DFT results

potassium nickel trichloride (KNiCl3) [C2/m, monoclinic] by GGA-PBEsol -> mean distance from Ni to its 4 nearest neighbours 2.198 Å
Ba4Ni7PtP12 [P-1] by GGA-PBEsol -> mean distance from Ni to its 4 nearest neighbours 2.187 Å
Zr4NiPtGe2Si2 [Cm, monoclinic] by r²SCAN -> mean distance from Ni to its 4 nearest neighbours 2.386 Å, mean distance from Pt to its 4 nearest neighbours 2.455 Å